Computed values

crystal & symmetry & case & functional & remark & surface energy [J/m²] \\
\hline
tetragonal Ag$_{5}$BiMg$_{4}$ & P4/mmm & (110) surface plane, 9.5 Å thick layer & PET-OMat-S (machine-learned potential) & - & 0.7 \\
IrNi5 & Amm2 & (010) surface, 7.6 Å film & DFT (PBEsol) & - & 2.7 \\
tetragonal GaMnNiPd & I$\bar{4}$m2 & (100) surface plane, 5.7 Å thick layer & r2SCAN meta-GGA & - & 1.7 \\
cubic GeMnRhTi & F$\bar{4}$3m & (110) surface plane, 8.4 Å thick layer & PET-OMat-S (machine-learned potential) & - & 1.8 \\
monoclinic Mo$_{4}$TaTi$_{2}$W$_{2}$ & C2/m & (001) surface plane, 20.1 Å thick layer & r2SCAN meta-GGA & - & 2.7 \\
orthorhombic MoNbW$_{4}$ & Amm2 & (110) surface plane, 7.8 Å thick layer & HSE06 hybrid DFT & doubtful: it includes the strain energy of another functional's geometry & 3.8 \\
tetragonal AsCu$_{2}$SbSr & P4/nmm & (100) surface plane, 8.8 Å thick layer & HSE06 hybrid DFT & doubtful: it includes the strain energy of another functional's geometry & 0.7 \\
tetragonal Ga$_{4}$RhSc$_{5}$ & P4/mmm & (110) surface plane, 7.0 Å thick layer & r²SCAN+SOC & doubtful: it includes the strain energy of another functional's geometry & 1.4 \\
Sc2Cu2Sn & P4/mbm & (101) surface, 9.3 Å film & HSE12s & doubtful: it includes the strain energy of another functional's geometry & 1.4 \\
orthorhombic Ba$_{2}$Pb & Pnma & (001) surface plane, 15.9 Å thick layer & SG4 & doubtful: it includes the strain energy of another functional's geometry & 0.7 \\
tetragonal Mg$_{2}$SrZn$_{2}$ & I4/mmm & (100) surface plane, 13.3 Å thick layer & DFT (PBEsol) & - & 0.8 \\
NbPd4 & I4/m & (100) surface, 6.2 Å film & DFT-LDA & doubtful: it includes the strain energy of another functional's geometry & 2.6 \\
orthorhombic Pt$_{3}$Rb$_{2}$S$_{4}$ & Fmmm & (110) surface plane, 8.3 Å thick layer & HSE06 hybrid DFT & doubtful: it includes the strain energy of another functional's geometry & 1.0 \\
tetragonal AlSiTa$_{4}$ & I422 & (100) surface plane, 9.3 Å thick layer & DFT (PBEsol) & - & 3.1 \\
tetragonal GaMn$_{2}$Mo & P4/mmm & (110) surface plane, 4.2 Å thick layer & DFT (PBEsol) & doubtful & 1.9 \\
ZrTiO4 & I41md & (110) surface, 7.1 Å film & DFT-LDA & doubtful: it includes the strain energy of another functional's geometry & 1.3 \\
Hf4TiZn5 & P4/mmm & (101) surface, 12.6 Å film & r²SCAN+SOC & doubtful: it includes the strain energy of another functional's geometry & 2.2 \\
Hg2CuTi-type CoGaMn$_{2}$ & - & (110) surface plane, 6.0 Å thick layer & DFT (PBEsol) & doubtful & 2.6 \\
rhombohedral Hf$_{2}$NiPtSi$_{2}$ & R3m & (11$\bar{2}$0) surface plane, 6.3 Å thick layer & HSE12s & doubtful: it includes the strain energy of another functional's geometry & 2.4 \\
RuFeRhGa & F-43m & (110) surface, 4.2 Å film & HSE06 hybrid DFT & doubtful: it includes the strain energy of another functional's geometry & 2.3 \\
orthorhombic Ir$_{2}$Mo & Cmcm & (001) surface plane, 10.9 Å thick layer & HSE06 hybrid DFT & doubtful: it includes the strain energy of another functional's geometry & 3.0 \\
cubic HfRhRuZr & F$\bar{4}$3m & (110) surface plane, 9.1 Å thick layer & MACE-MPA-0 (machine-learned potential) & - & 1.6 \\
orthorhombic GeSc$_{3}$Te$_{2}$ & Fddd & (001) surface plane, 12.0 Å thick layer & DFT (PBEsol) & - & 1.4 \\
cubic AlCuPtZr & F$\bar{4}$3m & (110) surface plane, 8.9 Å thick layer & DFT (PBEsol) & - & 1.8 \\
hexagonal Al$_{3}$PtTa$_{2}$ & P6$_{3}$/mmc & (10$\bar{1}$0) surface plane, 8.9 Å thick layer & DFT (PBEsol) & - & 2.2 \\
rhombohedral AuNSr$_{2}$ & R3m & (11$\bar{2}$0) surface plane, 3.8 Å thick layer & optB88-vdW & doubtful: it includes the strain energy of another functional's geometry & 0.8 \\
W5Mo7 & C2/m & (100) surface, 20.0 Å film & HSE06 hybrid DFT & doubtful: it includes the strain energy of another functional's geometry & 3.5 \\
tetragonal Mo$_{3}$Ta$_{2}$ & P4/mmm & (110) surface plane, 6.7 Å thick layer & DFT (PBEsol) & - & 3.2 \\
SrPt2As2 & P21/c & (010) surface, 6.7 Å film & PET-OMAD-S (machine-learned potential) & - & 0.7 \\
cubic AuBa$_{2}$P & Fm$\bar{3}$m & (110) surface plane, 16.5 Å thick layer & MS1 & doubtful: it includes the strain energy of another functional's geometry & 0.5 \\
tetragonal Ga$_{2}$GeMgN$_{4}$ & I$\bar{4}$2m & (100) surface plane, 6.9 Å thick layer & DFT (PBEsol) & - & 3.1 \\
orthorhombic Cu$_{5}$Pd & Cmmm & (100) surface plane, 5.5 Å thick layer & r²SCAN+SOC & doubtful: it includes the strain energy of another functional's geometry & 1.7 \\